Relaxed structures from a DFT study of a neutral N atom on Ge's site in clean Ge(001)-2×1

They can include metastable forms and reference structures, such as a clean host or a free molecule. Learned potentials proposed many of the starting structures, and made any amorphous part.

A slab (Ge111H16N, net moment 1 μB), relaxed in r2SCAN+rVV10 with the first 32 atoms held:
128
Lattice="11.3144 0 0 0 11.3144 0 0 0 32.5" pbc="T T F"
H 3.415 0.586 6
H 9.072 0.586 6
H 5.071 2.242 6
H 10.728 2.242 6
H 0.586 3.415 6
H 6.244 3.415 6
H 2.242 5.071 6
H 7.899 5.071 6
H 3.415 6.244 6
H 9.072 6.244 6
H 5.071 7.899 6
H 10.728 7.899 6
H 0.586 9.072 6
H 6.244 9.072 6
H 2.242 10.728 6
H 7.899 10.728 6
Ge 4.243 1.414 7
Ge 9.9 1.414 7
Ge 1.414 4.243 7
Ge 7.072 4.243 7
Ge 4.243 7.072 7
Ge 9.9 7.072 7
Ge 1.414 9.9 7
Ge 7.072 9.9 7
Ge 0 0 8.414
Ge 5.657 0 8.414
Ge 2.829 2.829 8.414
Ge 8.486 2.829 8.414
Ge 0 5.657 8.414
Ge 5.657 5.657 8.414
Ge 2.829 8.486 8.414
Ge 8.486 8.486 8.414
Ge 1.414 1.415 9.816
Ge 7.069 1.416 9.826
Ge 4.245 4.24 9.825
Ge 9.899 4.244 9.818
Ge 1.415 7.071 9.825
Ge 7.073 7.072 9.818
Ge 4.242 9.9 9.817
Ge 9.901 9.9 9.825
Ge 8.486 0.003 11.235
Ge 0 2.831 11.222
Ge 5.654 2.825 11.248
Ge 2.833 5.656 11.235
Ge 8.486 5.659 11.228
Ge 0.001 8.486 11.241
Ge 5.659 8.487 11.223
Ge 2.826 11.313 11.223
Ge 9.905 1.423 12.639
Ge 1.412 4.238 12.639
Ge 7.076 4.251 12.648
Ge 4.253 7.075 12.639
Ge 9.897 7.067 12.65
Ge 1.42 9.906 12.647
Ge 7.067 9.899 12.64
Ge 4.229 1.398 12.653
Ge 0 0.01 14.054
Ge 2.806 2.813 14.06
Ge 8.5 2.842 14.056
Ge 0.005 5.651 14.056
Ge 5.663 5.667 14.062
Ge 2.846 8.493 14.051
Ge 8.474 8.483 14.055
Ge 5.65 11.298 14.063
Ge 7.067 1.425 15.437
Ge 4.233 4.236 15.437
Ge 1.428 7.078 15.444
Ge 9.89 9.909 15.446
Ge 1.391 1.412 15.504
Ge 9.916 4.247 15.492
Ge 7.075 7.078 15.496
Ge 4.256 9.874 15.504
Ge 8.462 0.007 16.846
Ge 5.661 2.844 16.842
Ge 2.826 5.645 16.848
Ge 0.006 8.497 16.832
Ge 11.288 2.824 16.949
Ge 8.516 5.68 16.904
Ge 2.832 11.307 16.889
Ge 5.662 8.457 16.958
Ge 4.269 1.429 18.258
Ge 9.807 1.399 18.33
Ge 7.074 4.246 18.265
Ge 1.434 4.271 18.307
Ge 4.239 6.969 18.335
Ge 9.954 7.114 18.298
Ge 1.402 9.875 18.275
Ge 7.103 9.929 18.316
Ge 5.662 0.041 19.706
Ge 2.902 2.868 19.678
Ge 0.022 5.686 19.731
Ge 2.778 8.393 19.666
Ge 8.569 8.554 19.717
Ge 11.27 11.291 19.663
Ge 8.355 2.819 19.767
Ge 5.696 5.568 19.785
Ge 1.373 1.477 20.93
Ge 4.185 9.877 20.945
Ge 9.815 4.291 21.041
Ge 7.105 7.142 21.04
Ge 1.478 7.011 21.225
Ge 9.925 9.974 21.228
Ge 6.815 1.553 21.308
Ge 4.434 3.988 21.284
N 5.428 2.585 22.229
Ge 2.787 0.045 22.268
Ge 0.011 2.915 22.361
Ge 5.671 8.596 22.398
Ge 8.469 5.737 22.506
Ge 8.493 0.137 22.684
Ge 3.018 5.615 22.664
Ge 0.077 8.508 22.674
Ge 4.318 1.558 23.477
Ge 1.55 4.117 23.924
Ge 10.054 1.578 24.001
Ge 9.865 7.109 24.034
Ge 4.395 7.223 23.991
Ge 7.28 9.77 24.003
Ge 1.701 9.859 23.978
Ge 7.315 4.113 24.134
Ge 5.164 10.767 24.517
Ge 0.939 0.713 24.684
Ge 10.757 4.966 24.821
Ge 6.53 6.314 24.79
Ge 2.745 2.437 25.335
Ge 3.519 9.072 25.534
Ge 8.16 8.077 25.64
Ge 9.146 3.24 25.672

A slab (Ge111H16N), relaxed in r2SCAN+rVV10 with the first 32 atoms held:
128
Lattice="11.3144 0 0 0 11.3144 0 0 0 32.5" pbc="T T F"
H 3.415 0.586 6
H 9.072 0.586 6
H 5.071 2.242 6
H 10.728 2.242 6
H 0.586 3.415 6
H 6.244 3.415 6
H 2.242 5.071 6
H 7.899 5.071 6
H 3.415 6.244 6
H 9.072 6.244 6
H 5.071 7.899 6
H 10.728 7.899 6
H 0.586 9.072 6
H 6.244 9.072 6
H 2.242 10.728 6
H 7.899 10.728 6
Ge 4.243 1.414 7
Ge 9.9 1.414 7
Ge 1.414 4.243 7
Ge 7.072 4.243 7
Ge 4.243 7.072 7
Ge 9.9 7.072 7
Ge 1.414 9.9 7
Ge 7.072 9.9 7
Ge 0 0 8.414
Ge 5.657 0 8.414
Ge 2.829 2.829 8.414
Ge 8.486 2.829 8.414
Ge 0 5.657 8.414
Ge 5.657 5.657 8.414
Ge 2.829 8.486 8.414
Ge 8.486 8.486 8.414
Ge 1.414 1.414 9.82
Ge 7.071 1.414 9.822
Ge 4.243 4.243 9.822
Ge 9.897 4.246 9.821
Ge 1.415 7.072 9.822
Ge 7.074 7.069 9.821
Ge 4.243 9.9 9.82
Ge 9.9 9.9 9.822
Ge 2.829 0 11.231
Ge 8.486 0 11.233
Ge 5.656 2.827 11.234
Ge 11.312 2.831 11.225
Ge 2.829 5.657 11.233
Ge 8.486 5.657 11.241
Ge 0.001 8.487 11.234
Ge 5.66 8.483 11.225
Ge 4.24 1.412 12.647
Ge 9.901 1.42 12.64
Ge 1.409 4.24 12.639
Ge 4.248 7.074 12.639
Ge 1.417 9.902 12.647
Ge 7.07 9.894 12.64
Ge 7.066 4.24 12.651
Ge 9.905 7.074 12.651
Ge 0.004 0.014 14.052
Ge 2.82 2.83 14.054
Ge 8.482 2.822 14.061
Ge 0.005 5.654 14.061
Ge 5.652 5.66 14.061
Ge 2.837 8.485 14.054
Ge 8.489 8.492 14.061
Ge 5.652 11.301 14.052
Ge 1.415 1.419 15.481
Ge 7.066 1.392 15.462
Ge 4.222 4.249 15.467
Ge 9.893 4.245 15.47
Ge 1.435 7.066 15.467
Ge 7.078 7.069 15.47
Ge 4.242 9.896 15.481
Ge 9.905 9.922 15.462
Ge 5.635 2.812 16.842
Ge 0.022 8.502 16.842
Ge 2.828 0 16.897
Ge 8.486 0 16.899
Ge 11.306 2.839 16.889
Ge 2.828 5.657 16.918
Ge 8.486 5.657 16.893
Ge 5.665 8.475 16.889
Ge 4.244 1.427 18.299
Ge 9.888 1.439 18.31
Ge 7.04 4.209 18.255
Ge 1.376 4.258 18.329
Ge 4.281 7.057 18.329
Ge 9.931 7.106 18.255
Ge 1.413 9.888 18.299
Ge 7.083 9.876 18.31
Ge 5.694 0.019 19.691
Ge 2.8 2.831 19.709
Ge 8.442 2.856 19.719
Ge 5.677 5.582 19.738
Ge 11.294 5.733 19.738
Ge 2.857 8.484 19.71
Ge 8.529 8.459 19.719
Ge 11.278 11.296 19.69
Ge 1.339 1.42 21.074
Ge 9.705 4.44 21.122
Ge 7.266 6.875 21.122
Ge 4.318 9.894 21.074
Ge 7.081 1.41 21.157
Ge 4.2 4.221 21.164
Ge 1.457 7.094 21.164
Ge 9.89 9.905 21.157
N 8.485 5.657 22.16
Ge 2.828 0 22.449
Ge 11.21 2.948 22.433
Ge 5.762 8.367 22.434
Ge 5.694 2.867 22.549
Ge 11.278 8.447 22.549
Ge 8.486 0 22.622
Ge 2.829 5.658 22.626
Ge 7.293 4.571 23.52
Ge 9.678 6.744 23.52
Ge 4.309 1.333 24.011
Ge 10.045 1.335 24.013
Ge 1.281 4.297 23.975
Ge 4.376 7.018 23.976
Ge 1.348 9.981 24.011
Ge 6.927 9.981 24.014
Ge 9.262 3.541 24.557
Ge 7.709 7.775 24.558
Ge 2.14 2.16 24.726
Ge 3.517 9.155 24.726
Ge 10.748 5.366 25.336
Ge 6.224 5.949 25.337
Ge 0.475 0.452 25.588
Ge 5.181 10.863 25.588

A slab (Ge111H16N), relaxed in r2SCAN+rVV10 with the first 32 atoms held:
128
Lattice="11.3144 0 0 0 11.3144 0 0 0 32.5" pbc="T T F"
H 3.415 0.586 6
H 9.072 0.586 6
H 5.071 2.242 6
H 10.728 2.242 6
H 0.586 3.415 6
H 6.244 3.415 6
H 2.242 5.071 6
H 7.899 5.071 6
H 3.415 6.244 6
H 9.072 6.244 6
H 5.071 7.899 6
H 10.728 7.899 6
H 0.586 9.072 6
H 6.244 9.072 6
H 2.242 10.728 6
H 7.899 10.728 6
Ge 4.243 1.414 7
Ge 9.9 1.414 7
Ge 1.414 4.243 7
Ge 7.072 4.243 7
Ge 4.243 7.072 7
Ge 9.9 7.072 7
Ge 1.414 9.9 7
Ge 7.072 9.9 7
Ge 0 0 8.414
Ge 5.657 0 8.414
Ge 2.829 2.829 8.414
Ge 8.486 2.829 8.414
Ge 0 5.657 8.414
Ge 5.657 5.657 8.414
Ge 2.829 8.486 8.414
Ge 8.486 8.486 8.414
Ge 1.415 1.415 9.82
Ge 7.071 1.414 9.822
Ge 4.243 4.243 9.822
Ge 9.897 4.246 9.821
Ge 1.414 7.072 9.822
Ge 7.074 7.069 9.821
Ge 4.243 9.9 9.82
Ge 9.9 9.9 9.822
Ge 2.828 0 11.231
Ge 8.486 0 11.233
Ge 5.656 2.827 11.234
Ge 11.312 2.831 11.225
Ge 2.829 5.657 11.233
Ge 8.486 5.657 11.241
Ge 0.001 8.487 11.234
Ge 5.659 8.483 11.225
Ge 4.24 1.412 12.647
Ge 9.902 1.419 12.639
Ge 1.408 4.242 12.64
Ge 4.249 7.073 12.64
Ge 1.416 9.903 12.647
Ge 7.069 9.895 12.639
Ge 7.068 4.238 12.651
Ge 9.903 7.077 12.651
Ge 11.313 0.008 14.054
Ge 2.815 2.824 14.052
Ge 8.488 2.823 14.061
Ge 0.007 5.661 14.061
Ge 5.65 5.654 14.061
Ge 2.842 8.491 14.052
Ge 8.483 8.491 14.061
Ge 5.658 11.306 14.054
Ge 1.409 1.413 15.481
Ge 7.077 1.394 15.467
Ge 4.221 4.238 15.462
Ge 9.898 4.25 15.47
Ge 1.436 7.077 15.462
Ge 7.074 7.065 15.47
Ge 4.247 9.901 15.481
Ge 9.894 9.921 15.467
Ge 5.64 2.807 16.843
Ge 0.017 8.508 16.843
Ge 2.828 0 16.897
Ge 8.485 0 16.918
Ge 11.304 2.837 16.889
Ge 2.829 5.657 16.898
Ge 8.486 5.657 16.893
Ge 5.668 8.478 16.888
Ge 4.255 1.415 18.299
Ge 9.885 1.452 18.329
Ge 7.037 4.211 18.255
Ge 1.39 4.255 18.31
Ge 4.268 7.06 18.31
Ge 9.934 7.103 18.255
Ge 1.402 9.899 18.299
Ge 7.086 9.862 18.329
Ge 11.312 0.029 19.71
Ge 8.409 2.848 19.738
Ge 2.847 2.866 19.69
Ge 5.684 5.614 19.718
Ge 11.287 5.701 19.718
Ge 2.81 8.449 19.691
Ge 8.562 8.466 19.738
Ge 5.659 11.286 19.71
Ge 1.407 1.491 21.074
Ge 9.701 4.438 21.12
Ge 7.269 6.877 21.121
Ge 4.249 9.824 21.075
Ge 7.049 1.372 21.164
Ge 4.239 4.253 21.156
Ge 1.419 7.062 21.156
Ge 9.923 9.942 21.164
N 8.486 5.657 22.158
Ge 2.827 0.001 22.448
Ge 11.191 2.935 22.434
Ge 5.779 8.38 22.434
Ge 5.695 2.865 22.548
Ge 11.276 8.449 22.548
Ge 8.485 -0.001 22.625
Ge 2.829 5.657 22.621
Ge 7.399 4.464 23.521
Ge 9.572 6.848 23.519
Ge 4.162 1.479 24.01
Ge 9.846 1.545 23.975
Ge 1.496 4.097 24.014
Ge 4.163 7.216 24.014
Ge 1.495 9.834 24.011
Ge 7.127 9.766 23.977
Ge 10.606 4.881 24.556
Ge 6.368 6.433 24.558
Ge 0.669 0.687 24.725
Ge 4.989 10.626 24.724
Ge 8.778 3.395 25.336
Ge 8.195 7.917 25.337
Ge 2.376 2.351 25.588
Ge 3.282 8.963 25.587

A slab (Ge111H16N), relaxed in r2SCAN+rVV10 with the first 32 atoms held:
128
Lattice="11.3144 0 0 0 11.3144 0 0 0 32.5" pbc="T T F"
H 3.415 0.586 6
H 9.072 0.586 6
H 5.071 2.242 6
H 10.728 2.242 6
H 0.586 3.415 6
H 6.244 3.415 6
H 2.242 5.071 6
H 7.899 5.071 6
H 3.415 6.244 6
H 9.072 6.244 6
H 5.071 7.899 6
H 10.728 7.899 6
H 0.586 9.072 6
H 6.244 9.072 6
H 2.242 10.728 6
H 7.899 10.728 6
Ge 4.243 1.414 7
Ge 9.9 1.414 7
Ge 1.414 4.243 7
Ge 7.072 4.243 7
Ge 4.243 7.072 7
Ge 9.9 7.072 7
Ge 1.414 9.9 7
Ge 7.072 9.9 7
Ge 0 0 8.414
Ge 5.657 0 8.414
Ge 2.829 2.829 8.414
Ge 8.486 2.829 8.414
Ge 0 5.657 8.414
Ge 5.657 5.657 8.414
Ge 2.829 8.486 8.414
Ge 8.486 8.486 8.414
Ge 1.415 1.415 9.816
Ge 7.072 1.413 9.824
Ge 4.243 4.243 9.835
Ge 9.9 4.243 9.815
Ge 1.414 7.072 9.824
Ge 7.071 7.07 9.816
Ge 4.243 9.9 9.815
Ge 9.9 9.9 9.827
Ge 2.83 0 11.22
Ge 8.485 0.001 11.241
Ge 0 2.83 11.22
Ge 5.664 2.822 11.247
Ge 2.822 5.664 11.247
Ge 8.485 5.655 11.221
Ge 0.001 8.484 11.241
Ge 5.655 8.485 11.221
Ge 4.239 1.398 12.647
Ge 9.91 1.424 12.641
Ge 1.398 4.239 12.647
Ge 7.088 4.246 12.649
Ge 4.246 7.088 12.649
Ge 9.89 7.062 12.641
Ge 1.424 9.909 12.641
Ge 7.062 9.89 12.641
Ge 0.014 0.014 14.05
Ge 2.824 2.824 14.043
Ge 5.665 5.665 14.044
Ge 8.512 2.836 14.07
Ge 11.284 5.644 14.067
Ge 2.836 8.513 14.07
Ge 8.476 8.476 14.051
Ge 5.644 11.284 14.066
Ge 7.076 1.402 15.428
Ge 4.245 4.245 15.429
Ge 1.402 7.076 15.428
Ge 9.903 9.903 15.426
Ge 1.424 1.424 15.484
Ge 9.901 4.239 15.545
Ge 7.066 7.066 15.483
Ge 4.24 9.901 15.545
Ge 5.66 2.821 16.816
Ge 2.821 5.661 16.816
Ge 11.308 8.491 16.831
Ge 8.491 11.308 16.831
Ge 2.824 0.05 16.95
Ge 0.05 2.823 16.95
Ge 8.437 5.658 16.944
Ge 5.658 8.437 16.944
Ge 9.888 1.383 18.274
Ge 4.295 1.503 18.335
Ge 6.986 4.186 18.325
Ge 1.504 4.294 18.334
Ge 4.187 6.986 18.325
Ge 9.91 7.098 18.27
Ge 1.383 9.887 18.274
Ge 7.099 9.91 18.27
Ge 5.711 0.037 19.671
Ge 8.467 2.795 19.671
Ge 0.037 5.71 19.671
Ge 2.796 8.466 19.671
Ge 8.475 8.474 19.682
Ge 11.297 11.296 19.69
Ge 3.034 3.034 19.846
Ge 5.425 5.424 19.827
Ge 1.462 1.462 21.002
Ge 9.915 4.254 20.975
Ge 6.982 6.983 20.989
Ge 4.254 9.915 20.975
N 4.232 4.231 21.092
Ge 7.03 1.478 21.16
Ge 1.48 7.029 21.159
Ge 9.881 9.88 21.19
Ge 11.294 2.812 22.362
Ge 5.452 3.006 22.4
Ge 3.008 5.449 22.398
Ge 8.495 5.662 22.353
Ge 5.661 8.496 22.353
Ge 2.811 11.294 22.363
Ge 8.455 0.025 22.634
Ge 0.026 8.454 22.634
Ge 4.248 1.333 23.857
Ge 1.336 4.245 23.856
Ge 6.964 4.414 23.854
Ge 9.926 6.924 23.947
Ge 4.417 6.96 23.853
Ge 6.925 9.923 23.946
Ge 10.037 1.374 23.956
Ge 1.378 10.034 23.957
Ge 2.116 2.113 24.71
Ge 9.102 3.501 24.653
Ge 7.774 7.77 24.701
Ge 3.504 9.097 24.653
Ge 10.866 5.174 25.473
Ge 6.086 6.083 25.522
Ge 5.176 10.861 25.474
Ge 0.433 0.43 25.569

A slab (Ge111H16N), relaxed in r2SCAN+rVV10 with the first 32 atoms held:
128
Lattice="11.3144 0 0 0 11.3144 0 0 0 32.5" pbc="T T F"
H 3.415 0.586 6
H 9.072 0.586 6
H 5.071 2.242 6
H 10.728 2.242 6
H 0.586 3.415 6
H 6.244 3.415 6
H 2.242 5.071 6
H 7.899 5.071 6
H 3.415 6.244 6
H 9.072 6.244 6
H 5.071 7.899 6
H 10.728 7.899 6
H 0.586 9.072 6
H 6.244 9.072 6
H 2.242 10.728 6
H 7.899 10.728 6
Ge 4.243 1.414 7
Ge 9.9 1.414 7
Ge 1.414 4.243 7
Ge 7.072 4.243 7
Ge 4.243 7.072 7
Ge 9.9 7.072 7
Ge 1.414 9.9 7
Ge 7.072 9.9 7
Ge 0 0 8.414
Ge 5.657 0 8.414
Ge 2.829 2.829 8.414
Ge 8.486 2.829 8.414
Ge 0 5.657 8.414
Ge 5.657 5.657 8.414
Ge 2.829 8.486 8.414
Ge 8.486 8.486 8.414
Ge 1.415 1.415 9.816
Ge 7.072 1.414 9.824
Ge 4.243 4.243 9.834
Ge 9.9 4.243 9.815
Ge 1.413 7.072 9.824
Ge 7.071 7.071 9.816
Ge 4.242 9.9 9.815
Ge 9.9 9.9 9.827
Ge 2.83 0.001 11.221
Ge 8.485 0.001 11.241
Ge 0 2.831 11.221
Ge 5.663 2.822 11.246
Ge 2.822 5.664 11.246
Ge 8.485 5.656 11.22
Ge 0.001 8.485 11.241
Ge 5.655 8.486 11.22
Ge 4.24 1.398 12.649
Ge 9.91 1.424 12.641
Ge 1.397 4.241 12.649
Ge 7.087 4.247 12.647
Ge 4.246 7.088 12.647
Ge 9.89 7.062 12.641
Ge 1.423 9.911 12.641
Ge 7.062 9.891 12.641
Ge 2.82 2.821 14.043
Ge 5.662 5.663 14.044
Ge 8.471 8.472 14.049
Ge 0.01 0.011 14.05
Ge 8.515 2.842 14.066
Ge 11.287 5.65 14.069
Ge 2.841 8.516 14.066
Ge 5.649 11.289 14.069
Ge 7.083 1.41 15.428
Ge 4.24 4.242 15.428
Ge 1.408 7.084 15.428
Ge 9.897 9.899 15.425
Ge 1.42 1.421 15.482
Ge 9.898 4.246 15.544
Ge 7.062 7.063 15.483
Ge 4.245 9.9 15.544
Ge 5.663 2.826 16.816
Ge 2.824 5.665 16.816
Ge 11.308 8.494 16.83
Ge 8.492 11.31 16.831
Ge 2.827 0.049 16.943
Ge 0.047 2.828 16.943
Ge 8.435 5.662 16.949
Ge 5.661 8.437 16.948
Ge 9.89 1.387 18.27
Ge 4.296 1.501 18.325
Ge 6.982 4.191 18.333
Ge 1.499 4.297 18.325
Ge 4.191 6.983 18.332
Ge 9.912 7.103 18.272
Ge 1.386 9.891 18.269
Ge 7.102 9.913 18.273
Ge 0.011 0.012 19.682
Ge 5.691 0.022 19.669
Ge 8.448 2.776 19.669
Ge 0.019 5.692 19.669
Ge 2.774 8.449 19.669
Ge 8.504 8.505 19.688
Ge 3.061 3.063 19.829
Ge 5.448 5.45 19.841
Ge 1.502 1.505 20.99
Ge 9.885 4.233 20.972
Ge 7.02 7.022 20.994
Ge 4.23 9.888 20.97
N 4.25 4.255 21.089
Ge 7.008 1.457 21.159
Ge 1.455 7.009 21.158
Ge 9.918 9.921 21.19
Ge 11.301 2.825 22.352
Ge 5.479 3.035 22.396
Ge 3.031 5.481 22.396
Ge 8.504 5.677 22.356
Ge 5.673 8.506 22.354
Ge 2.824 11.305 22.352
Ge 8.46 0.032 22.635
Ge 0.03 8.462 22.633
Ge 4.237 7.153 23.849
Ge 4.073 1.522 23.854
Ge 9.875 1.563 23.948
Ge 1.52 4.073 23.852
Ge 7.152 4.239 23.852
Ge 1.561 9.879 23.946
Ge 9.762 7.109 23.952
Ge 7.106 9.762 23.951
Ge 0.713 0.716 24.702
Ge 10.699 4.986 24.656
Ge 6.369 6.371 24.701
Ge 4.983 10.699 24.655
Ge 2.402 2.404 25.518
Ge 8.935 3.316 25.474
Ge 3.31 8.935 25.47
Ge 8.047 8.05 25.564

A slab (Ge111H16N), relaxed in r2SCAN+rVV10 with the first 32 atoms held:
128
Lattice="11.3144 0 0 0 11.3144 0 0 0 32.5" pbc="T T F"
H 3.415 0.586 6
H 9.072 0.586 6
H 5.071 2.242 6
H 10.728 2.242 6
H 0.586 3.415 6
H 6.244 3.415 6
H 2.242 5.071 6
H 7.899 5.071 6
H 3.415 6.244 6
H 9.072 6.244 6
H 5.071 7.899 6
H 10.728 7.899 6
H 0.586 9.072 6
H 6.244 9.072 6
H 2.242 10.728 6
H 7.899 10.728 6
Ge 4.243 1.414 7
Ge 9.9 1.414 7
Ge 1.414 4.243 7
Ge 7.072 4.243 7
Ge 4.243 7.072 7
Ge 9.9 7.072 7
Ge 1.414 9.9 7
Ge 7.072 9.9 7
Ge 0 0 8.414
Ge 5.657 0 8.414
Ge 2.829 2.829 8.414
Ge 8.486 2.829 8.414
Ge 0 5.657 8.414
Ge 5.657 5.657 8.414
Ge 2.829 8.486 8.414
Ge 8.486 8.486 8.414
Ge 1.414 1.414 9.821
Ge 7.072 1.415 9.821
Ge 4.244 4.244 9.821
Ge 9.901 4.242 9.818
Ge 1.415 7.072 9.821
Ge 7.072 7.071 9.829
Ge 4.242 9.901 9.818
Ge 9.899 9.899 9.821
Ge 2.829 -0.001 11.229
Ge 8.485 -0.001 11.231
Ge -0.001 2.829 11.229
Ge 5.659 2.83 11.232
Ge 2.83 5.659 11.232
Ge 8.492 5.651 11.235
Ge -0.001 8.485 11.231
Ge 5.651 8.492 11.235
Ge 4.242 1.416 12.639
Ge 9.9 1.413 12.641
Ge 1.416 4.241 12.639
Ge 7.077 4.236 12.649
Ge 4.236 7.077 12.649
Ge 9.908 7.065 12.648
Ge 1.414 9.9 12.641
Ge 7.065 9.908 12.648
Ge 5.667 5.667 14.047
Ge 8.481 8.48 14.043
Ge 0.005 0.005 14.051
Ge 5.65 0.015 14.065
Ge 2.829 2.829 14.051
Ge 8.485 2.81 14.067
Ge 0.015 5.65 14.065
Ge 2.81 8.485 14.067
Ge 4.252 4.252 15.445
Ge 9.896 9.895 15.44
Ge 1.418 1.418 15.47
Ge 7.065 1.413 15.503
Ge 9.908 4.23 15.463
Ge 1.413 7.065 15.503
Ge 7.075 7.075 15.474
Ge 4.23 9.908 15.463
Ge 2.826 0.005 16.888
Ge 0.005 2.826 16.888
Ge 5.653 2.877 16.893
Ge 8.498 5.647 16.871
Ge 2.877 5.653 16.893
Ge 5.647 8.498 16.871
Ge 11.265 8.483 16.882
Ge 8.483 11.265 16.882
Ge 4.259 1.439 18.279
Ge 9.88 1.386 18.262
Ge 1.439 4.258 18.279
Ge 7.089 4.285 18.329
Ge 4.285 7.089 18.329
Ge 9.863 7.055 18.33
Ge 1.386 9.879 18.262
Ge 7.055 9.863 18.33
Ge 5.693 0.049 19.69
Ge 8.484 2.805 19.677
Ge 2.861 2.861 19.68
Ge 0.05 5.693 19.69
Ge 2.805 8.483 19.677
Ge 11.232 11.232 19.657
Ge 5.81 5.809 19.828
Ge 8.317 8.317 19.818
N 7.075 7.075 20.907
Ge 1.373 1.373 20.991
Ge 9.859 4.314 20.999
Ge 4.314 9.859 20.999
Ge 7.093 1.436 21.176
Ge 4.28 4.28 21.176
Ge 1.436 7.093 21.176
Ge 9.825 9.825 21.173
Ge 8.253 5.858 22.123
Ge 5.858 8.253 22.123
Ge 11.291 2.845 22.378
Ge 2.846 11.291 22.378
Ge 8.522 0.016 22.605
Ge 5.65 2.836 22.607
Ge 2.836 5.65 22.607
Ge 0.016 8.522 22.605
Ge 6.993 4.494 23.818
Ge 4.495 6.993 23.818
Ge 9.828 6.979 23.78
Ge 6.979 9.827 23.78
Ge 4.263 1.29 23.939
Ge 1.291 4.263 23.939
Ge 10.05 1.39 23.985
Ge 1.39 10.05 23.985
Ge 9.154 3.59 24.495
Ge 3.591 9.154 24.495
Ge 2.143 2.143 24.746
Ge 7.765 7.765 24.741
Ge 10.767 5.262 25.326
Ge 5.263 10.766 25.327
Ge 0.463 0.462 25.607
Ge 6.061 6.061 25.576

A slab (Ge111H16N), relaxed in r2SCAN+rVV10 with the first 32 atoms held:
128
Lattice="11.3144 0 0 0 11.3144 0 0 0 32.5" pbc="T T F"
H 3.415 0.586 6
H 9.072 0.586 6
H 5.071 2.242 6
H 10.728 2.242 6
H 0.586 3.415 6
H 6.244 3.415 6
H 2.242 5.071 6
H 7.899 5.071 6
H 3.415 6.244 6
H 9.072 6.244 6
H 5.071 7.899 6
H 10.728 7.899 6
H 0.586 9.072 6
H 6.244 9.072 6
H 2.242 10.728 6
H 7.899 10.728 6
Ge 4.243 1.414 7
Ge 9.9 1.414 7
Ge 1.414 4.243 7
Ge 7.072 4.243 7
Ge 4.243 7.072 7
Ge 9.9 7.072 7
Ge 1.414 9.9 7
Ge 7.072 9.9 7
Ge 0 0 8.414
Ge 5.657 0 8.414
Ge 2.829 2.829 8.414
Ge 8.486 2.829 8.414
Ge 0 5.657 8.414
Ge 5.657 5.657 8.414
Ge 2.829 8.486 8.414
Ge 8.486 8.486 8.414
Ge 1.415 1.415 9.82
Ge 7.071 1.414 9.821
Ge 4.244 4.244 9.821
Ge 9.901 4.242 9.818
Ge 1.414 7.071 9.821
Ge 7.071 7.071 9.829
Ge 4.242 9.901 9.818
Ge 9.899 9.899 9.821
Ge 2.83 0 11.229
Ge 0 2.83 11.229
Ge 5.659 2.83 11.231
Ge 2.83 5.659 11.231
Ge 8.493 5.651 11.235
Ge 5.651 8.493 11.235
Ge 11.313 8.485 11.231
Ge 8.484 11.313 11.231
Ge 4.243 1.415 12.64
Ge 9.902 1.413 12.639
Ge 1.415 4.243 12.64
Ge 7.078 4.235 12.648
Ge 4.235 7.078 12.648
Ge 9.907 7.066 12.649
Ge 1.413 9.902 12.639
Ge 7.066 9.907 12.649
Ge 5.663 5.663 14.043
Ge 8.476 8.476 14.047
Ge 0 0 14.05
Ge 5.658 0.018 14.067
Ge 2.824 2.824 14.05
Ge 8.493 2.814 14.065
Ge 0.019 5.658 14.067
Ge 2.814 8.493 14.065
Ge 4.248 4.247 15.44
Ge 9.891 9.891 15.444
Ge 1.411 1.411 15.469
Ge 7.078 1.415 15.503
Ge 9.913 4.235 15.462
Ge 1.416 7.079 15.503
Ge 7.068 7.068 15.474
Ge 4.235 9.913 15.463
Ge 2.823 0.003 16.888
Ge 0.003 2.824 16.887
Ge 5.66 2.877 16.882
Ge 8.496 5.644 16.871
Ge 2.879 5.661 16.881
Ge 5.645 8.496 16.871
Ge 11.267 8.491 16.893
Ge 8.491 11.266 16.893
Ge 4.264 1.442 18.263
Ge 9.885 1.39 18.278
Ge 1.443 4.264 18.261
Ge 7.088 4.279 18.329
Ge 4.28 7.088 18.33
Ge 9.859 7.054 18.328
Ge 1.39 9.885 18.28
Ge 7.054 9.858 18.329
Ge 5.66 0.023 19.679
Ge 8.45 2.778 19.689
Ge 2.911 2.912 19.657
Ge 0.025 5.66 19.676
Ge 2.78 8.451 19.691
Ge 11.281 11.282 19.68
Ge 5.827 5.825 19.817
Ge 8.335 8.334 19.827
N 7.069 7.067 20.906
Ge 1.454 1.458 20.991
Ge 9.83 4.285 20.996
Ge 4.284 9.83 21.003
Ge 7.051 1.392 21.176
Ge 4.318 4.318 21.173
Ge 1.392 7.051 21.176
Ge 9.863 9.863 21.177
Ge 8.287 5.89 22.119
Ge 5.893 8.284 22.126
Ge 11.295 2.854 22.378
Ge 2.851 11.301 22.377
Ge 5.622 2.813 22.604
Ge 2.812 5.621 22.604
Ge 11.307 8.494 22.608
Ge 8.494 11.307 22.609
Ge 7.165 4.32 23.774
Ge 9.649 7.148 23.817
Ge 4.311 7.165 23.782
Ge 7.152 9.648 23.82
Ge 9.879 1.54 23.94
Ge 1.537 9.884 23.939
Ge 4.095 1.439 23.984
Ge 1.44 4.093 23.985
Ge 10.554 4.988 24.497
Ge 4.991 10.552 24.495
Ge 0.685 0.689 24.746
Ge 6.375 6.38 24.739
Ge 8.877 3.379 25.327
Ge 3.375 8.884 25.325
Ge 2.369 2.367 25.607
Ge 8.083 8.079 25.576
